{"formula": "InO7SbY2", "sg": "Ama2", "xc": "HLE17", "average electron effective mass [m_e]": 0.47}
{"formula": "Mg2Cd2Se3S", "sg": "P1", "xc": "r²SCAN", "average electron effective mass [m_e]": 0.18}
{"formula": "ordered Hg0.25Zn0.25Cd0.5Te", "sg": "Pmm2", "xc": "r²SCAN", "average electron effective mass [m_e]": 0.07}
{"formula": "ordered Cs0.5Na0.5MgAs", "sg": "P4mm", "xc": "LDA", "average electron effective mass [m_e]": 0.13}
{"formula": "ordered MgBr0.5I1.5", "sg": "Pm", "xc": "r²SCAN+D3(BJ)", "average electron effective mass [m_e]": 0.56}
{"formula": "InGaS2", "sg": "Cm", "xc": "r²SCAN+rVV10", "average electron effective mass [m_e]": 0.30}
{"formula": "ordered Hf0.5Zr1.5N2Se", "sg": "Cm", "xc": "r²SCAN", "average electron effective mass [m_e]": 0.42}
{"formula": "Pt2Si2S5O", "sg": "Cm", "xc": "HSE06", "average electron effective mass [m_e]": 0.51}
{"formula": "InO8Rh3Sr2", "sg": "R3m", "xc": "PBEsol", "average electron effective mass [m_e]": 1.16}
{"formula": "ordered Cd0.25Hg0.75Se0.5Te0.5", "sg": "Cmm2", "xc": "mBJ", "average electron effective mass [m_e]": 0.04}
{"formula": "GaBi3SeTe5", "sg": "Pm", "xc": "r²SCAN+rVV10", "remark": "doubtful: the gap is so narrow that the bands may be inverted", "average electron effective mass [m_e]": 0.25}
{"formula": "F6GeKLi", "sg": "P312", "xc": "LDA", "average electron effective mass [m_e]": 0.70}
{"formula": "GaAl3As3Sb", "sg": "R3m", "xc": "PBEsol", "average electron effective mass [m_e]": 0.10}
{"formula": "BaK2O2", "sg": "P-3m1", "xc": "PBEsol", "average electron effective mass [m_e]": 0.39}
{"formula": "Ca2TeF2", "sg": "I4/mmm", "xc": "PBEsol", "average electron effective mass [m_e]": 1.15}
{"formula": "ordered LuHf0.5Zr0.5NO2", "sg": "C2", "xc": "MS1", "average electron effective mass [m_e]": 0.57}